1. LuB2C4 (Pm): r2SCAN ρ_calc 5.98 g/cc, cohesive energy (E_coh) 6.99 eV/atom, density of states at the Fermi level 0.122 per eV per atom
2. In2SbAs (P-4m2): r2SCAN+rVV10 ρ_calc 5.65 g/cc, E_hull (compound itself excluded from the hull) 23 meV/atom, cohesive energy (E_coh) 3.05 eV/atom
3. NaYO2 (C2/c): r2SCAN ρ_calc 4.40 g/cc, E_hull (compound itself excluded from the hull) -124 meV/atom, cohesive energy (E_coh) 5.77 eV/atom
4. Fe3Sn2F13 (C2): PBE ρ_calc 3.97 g/cc, E_hull (compound itself excluded from the hull) 51 meV/atom, cohesive energy (E_coh) 4.18 eV/atom, density of states at the Fermi level 0.20 per eV per atom
5. CsFeGeO4 (Cc): r2SCAN ρ_calc 4.24 g/cc, E_hull (compound itself excluded from the hull) 6 meV/atom, cohesive energy (E_coh) 4.79 eV/atom
6. Cr3FeP4 (P21): r2SCAN ρ_calc 5.34 g/cc, E_hull (compound itself excluded from the hull) 54 meV/atom, cohesive energy (E_coh) 4.07 eV/atom, density of states at the Fermi level 0.16 per eV per atom
7. FeNiSi2 (P21): r2SCAN ρ_calc 6.59 g/cc, cohesive energy (E_coh) 5.05 eV/atom, density of states at the Fermi level 0.10 per eV per atom
8. LaCo3PtBe4 (I4mm): r2SCAN ρ_calc 8.11 g/cc, cohesive energy (E_coh) 4.63 eV/atom, density of states at the Fermi level 0.32 per eV per atom
9. LiZr3S6 (R-3): r2SCAN+rVV10 ρ_calc 3.71 g/cc, E_hull (compound itself excluded from the hull) 5 meV/atom, cohesive energy (E_coh) 5.61 eV/atom, density of states at the Fermi level 0.34 per eV per atom
10. KFeNiAs2 (P4/nmm): r2SCAN ρ_calc 4.82 g/cc, cohesive energy (E_coh) 3.58 eV/atom, density of states at the Fermi level 0.46 per eV per atom
11. LiBa2OsO6 (Fm-3m): r2SCAN ρ_calc 7.09 g/cc, cohesive energy (E_coh) 5.31 eV/atom, density of states at the Fermi level 0.35 per eV per atom
12. KMn2O4 (P-1): r2SCAN+U ρ_calc 3.74 g/cc
13. MnV3O5 (P-1): r2SCAN+U ρ_calc 4.91 g/cc, density of states at the Fermi level 0.202 per eV per atom
14. Li2CoTe2 (Pmma): r2SCAN ρ_calc 4.34 g/cc, E_hull (compound itself excluded from the hull) 113 meV/atom, cohesive energy (E_coh) 3.14 eV/atom
15. BaBiO2Br (C2/m): vdW-DF3-opt2 ρ_calc 6.70 g/cc, E_hull (compound itself excluded from the hull) 18 meV/atom
16. K2CS3 (C2/c): r2SCAN ρ_calc 1.91 g/cc, E_hull (compound itself excluded from the hull) 119 meV/atom, cohesive energy (E_coh) 3.71 eV/atom
17. K2AgCeBr6 (Fm-3m): r2SCAN ρ_calc 3.63 g/cc, E_hull (compound itself excluded from the hull) 90 meV/atom, cohesive energy (E_coh) 3.37 eV/atom
18. SrCu2SiS4 (I-42m): r2SCAN+rVV10 ρ_calc 3.97 g/cc, E_hull (compound itself excluded from the hull) 31 meV/atom, cohesive energy (E_coh) 4.46 eV/atom; vs expt.: SrCu2SiS4 (phase not stated): density = 3.825 g/cm³ (X-ray density, trigonal)
19. SrZn2Ge2 (P-3m1): r2SCAN ρ_calc 5.32 g/cc, E_hull (compound itself excluded from the hull) 178 meV/atom, cohesive energy (E_coh) 2.74 eV/atom, density of states at the Fermi level 0.50 per eV per atom
20. K2NiF4-type Rb2MnF4: r2SCAN+rVV10 ρ_calc 4.14 g/cc, cohesive energy (E_coh) 4.25 eV/atom; vs expt.: density = 3.95 g/cm³ (K2NiF4 type, 293 K, pycnometry)
21. TlSbF6 (R-3): r2SCAN+rVV10 ρ_calc 5.95 g/cc, E_hull (compound itself excluded from the hull) -167 meV/atom, cohesive energy (E_coh) 3.81 eV/atom
22. ZrV2Be2B2 (Cmmm): r2SCAN ρ_calc 5.12 g/cc, E_hull (compound itself excluded from the hull) 131 meV/atom, cohesive energy (E_coh) 5.49 eV/atom, density of states at the Fermi level 0.53 per eV per atom
23. tetragonal TiSnO3 (P4mm): r2SCAN+rVV10 ρ_calc 5.52 g/cc, E_hull (compound itself excluded from the hull) 90 meV/atom, cohesive energy (E_coh) 5.91 eV/atom
24. BaCo2(PO4)2 (P-3): r2SCAN+U ρ_calc 3.69 g/cc, E_hull (compound itself excluded from the hull) 24 meV/atom